DFT results

When Cu vacancy in CuAlSeS [I212121] is calculated with the study of a defect (r2SCAN+rVV10, against HSE06's band edges), the energy of formation of the defect with the Fermi energy at the gap centre, in the growth limit that favours it is -0.37 eV. We ran the study of a defect (r2SCAN, against HSE06's band edges) on a V_O center in Zn2TeO5 [#15] and found that its energy of formation of the defect with the Fermi energy at the gap centre, in the growth limit that favours it is 1.17 eV.